1. NaCuO2 in Pnnm, no. 58: r2SCAN+U formation enthalpy -1.11 eV atom⁻¹
2. La2Bi12O14(TeO3)4TeSe2 in Fmm2, no. 42: r2SCAN E_g^dir (r2SCAN starting bands) 1.36 eV
3. La3YSn4O14 in R-3m, no. 166, temperature: 300, mass of: Y, mass: 20.0: Boltzmann equation in r2SCAN, with Y's mass set to 20 orientation-averaged phonon thermal conductivity at 300 K from the Boltzmann transport equation using r²SCAN and a modified mass for one element 2.31 W/m·K, maximum directional κ_L at 300 K from the r2SCAN phonon Boltzmann transport equation with one element's mass modified 3.32 W/m·K, r2SCAN BTE phonon thermal conductivity κ_ph in the direction of poorest heat conduction at 300 K, with one element assigned a different mass 1.80 W/m·K, lattice thermal conductivity anisotropy κ_max/κ_min at 300 K with one element's mass changed (BTE, r2SCAN) 1.84, mean phonon thermal conductivity of the isotopically pure crystal at 300 K from the Boltzmann transport equation in r2SCAN, with the mass of one element altered 2.31 W/m·K, average frequency-normalised phonon broadening at 300 K from Boltzmann transport in r2SCAN with a modified mass for one element 7.90 %
4. BaAl2Si2 in Pnma: r2SCAN+rVV10 shear modulus G 42 GPa, tensile modulus 103 GPa